DFT results

In2B4N3P3 (space group Amm2), at 8 GPa by PBE+D3(BJ) → a-axis length 5.731 angstrom, lattice parameter b 3.151 angstrom, lattice parameter c 17.03 angstrom, density 4.404 g/cc, mean NN distance 1.684 angstrom, d_min(In–first shell) 1.963 angstrom
BaO12P4Sr (space group P2/m) by MACE-MPA-0+D3(BJ) (machine-learned potential) → formation energy -2.50 eV/atom
Ca2CoFeO6 (space group Fm-3m) by PET-OMat-S (machine-learned potential) → lowest q = 0 optical phonon frequency ν_opt (minus sign if imaginary) -186.0 cm-1
SnGeO4 (space group Pnc2), +3% biaxial strain in the (001) plane, other dimensions held by r2SCAN meta-GGA → effective mass of electrons 0.17 m_0
AlCo2Cr (space group Fm-3m), (001) in-plane biaxial strain of +2.4%, no out-of-plane cell relaxation by DFT (PBEsol) → near-Fermi-level density of states (DOS, window half-width ≈ 0.2 eV) 1.005 states/eV per atom, average v_F 1.218 10⁵ m/s, spin polarization near the Fermi level 98.69 %, largest single-site spin moment (m_max) 1.539 μ_B, average in-plane normal stress (+ tensile, − compressive) 10.16 GPa
AgIn (space group C2/m) by DFT (PBEsol) (remark: without LO-TO splitting) → highest-frequency Γ mode without LO–TO splitting 161 cm-1
Fe3Mn3N2Zr2 (space group P-4m2) by MACE-MPA-0 (machine-learned potential) → lowest q = 0 optical phonon frequency ν_opt (minus sign if imaginary) 99.49 cm-1
ZrMoN2 (space group P4/mmm) by AM05 → calculated energy gap 0.00 eV
rutile O2Sn, (001)-plane biaxial strain: +3.6% by PET-OMat-S+D3(BJ) (machine-learned potential) → ΔE vs. the undeformed cell 25.62 meV atom⁻¹, average in-plane normal stress (+ tensile, − compressive) 8.649 GPa
CdN2Si (space group R3m), pressure: 4 GPa by DFT (PBE) → relative volume change -2.780 %
WSeTe (space group P63mc) by PBE+D3(BJ) → calculated direct band gap 1.385 eV
Al2As2Ga2PSb (space group Aem2), (010)-plane biaxial strain: -1.5% by DFT (PBEsol) → direction-averaged hole mass m_h (harmonic mean) 0.166 m_0, ΔE vs. the undeformed cell 5.019 meV atom⁻¹, average in-plane normal stress (+ tensile, − compressive) -2.233 GPa
NbNiPt (space group Imm2), in the VPtNi lattice by RPBE → near-Fermi-level density of states (DOS, window half-width ≈ 0.2 eV) 0.646 states/eV per atom, average v_F 4.830 10⁵ m/s
AgCuGa2Se4 (space group I-4) by r2SCAN meta-GGA → volume 23.3 Å3/atom
La3LuO6 (space group Pm) by DFT (PBE) → direction-averaged hole mass m_h (harmonic mean) 2.140 m_0
Lu3P4Zr (space group Pm-3m) by PET-OMAD-S (machine-learned potential) → formation energy -1.40 eV/atom